DFT results

Formula  Case  Theory  Remark  Binding energy of the Pt 4f7/2 photoemission line (zero at the Fermi level, calibrated using one measured line) [eV]  E<sub>B</sub>(Pt 4f7/2) − E<sub>B</sub>(substrate Pt 4f7/2) [eV]
clean (111) surface of platinum  surface Pt atom (bonded to 9 Pt, and to Hf of the adsorbate; 0.1 Å above the adsorbate-free surface's top heavy atom) beside intact adsorbed HfCl4, coverage 0.94 × 10¹⁴ cm⁻²  RPBE ΔSCF on r²SCAN+rVV10 geometries  its lab check passed, but had no case like this  71.37  0.31